With r2SCAN+rVV10, we obtain for TaI5 [C2/m] a density ρ of 5.81 g/cm3, an energy above the convex hull of competing phases of -88 meV per atom and an energy of cohesion of 3.13 eV/atom. In experiments on TaI5 (orthorhombic, Pnma), the density is 5.8 g/cm³.